{"formula": "Ni2SnO4", "sg": "Fd-3m", "xc": "GGA-PBEsol", "remark": "not the ground state", "volume [Å³/atom]": 11}
{"formula": "Rb2PtTe2", "sg": "Immm, no. 71", "xc": "r²SCAN", "volume [Å³/atom]": 35}
{"formula": "KFePb2O6", "sg": "R3, no. 146", "xc": "HSE", "remark": "not the ground state; doubtful: it relaxed to a cell whose proportions differ from the given one's by over 8%", "volume [Å³/atom]": 16}
{"formula": "SnPb5S6", "sg": "P-31m, no. 162", "xc": "GGA-PBEsol", "volume [Å³/atom]": 26}
{"formula": "RuAl2", "sg": "I4/mmm", "case": "-2.25% uniaxial strain along [110]", "xc": "MACE-MPA-0 (machine-learned potential)", "volume [Å³/atom]": 14}
{"formula": "ZnLa2", "sg": "Cmcm", "xc": "GGA-PBEsol", "volume [Å³/atom]": 28}
{"formula": "Sr2Ag2Al", "sg": "Immm", "xc": "HSE", "volume [Å³/atom]": 28}
{"formula": "RbLiSnCl6", "sg": "P312", "case": "+1.6% biaxial strain in the (0001) plane", "xc": "PET-OMat-S+D3(BJ) (machine-learned potential)", "volume [Å³/atom]": 30}
{"formula": "IrPt5", "sg": "P2/m, no. 10", "xc": "GGA-PBEsol", "volume [Å³/atom]": 15}
{"formula": "Sn3SiS4Te4", "sg": "P1, no. 1", "xc": "r2SCAN+rVV10", "volume [Å³/atom]": 32}
{"formula": "Ag8In", "sg": "I4/mmm", "xc": "mBEEF", "volume [Å³/atom]": 18}
{"formula": "NbZr3Ga2", "sg": "Fmm2, no. 42", "xc": "MACE-MPA-0 (machine-learned potential)", "volume [Å³/atom]": 20}